First-principles data

According to r2SCAN, Sr2LaTaO6 (Pmm2) (under 2 GPa pressure) has a lattice constant a of 3.992 Å, a lattice constant b of 7.754 Å, a lattice constant c of 5.423 Å, a density of 5.848 g/cm³, a mean distance to the nearest neighbour of 2.098 Å and a mean distance from the Sr site to its 8 nearest neighbours of 2.776 Å.
At the PBEsol level, hafnium silicate (P-4m2) shows a lowest optical phonon at the zone centre (negative if imaginary) of -137.9 cm⁻¹, a mean electronic relative permittivity of 4.878, a long-wavelength refractive index (mean over directions) of 2.209 and a birefringence (extraordinary less ordinary index) of -0.025. As measured, HfSiO4 (phase not stated) has an electronic permittivity of 3.8.
According to PBEsol, Co5PdNi4 (P3m1) has a lattice constant a of 2.503 Å, a lattice constant c of 20.09 Å, a density of 9.688 g/cm³ and a mean distance to the nearest neighbour of 2.433 Å.
According to EAM (force field), AuAgCu2 (P4/mmm) has a lowest optical phonon at the zone centre (negative if imaginary) of 91.60 cm⁻¹.
At the PBE level, GeTiO3 (Pm-3m) shows a bulk modulus of 181 GPa.
At the PBEsol level, tau-manganese aluminum shows a volume of 12.8 Å³ per atom.
At the LDA level, BaPbZr2O6 (P4/mmm) (under biaxial strain of +1% in the (001) plane, other dimensions fixed) shows an energy relative to the unstrained cell of 3.803 meV/atom and a mean in-plane stress, positive in tension of 4.120 GPa.
According to r2SCAN, stage-1 rubidium graphite (under 8 GPa pressure) has a longest distance from Rb to its first shell of neighbours of 2.970 Å and a change in volume of -10.62 %.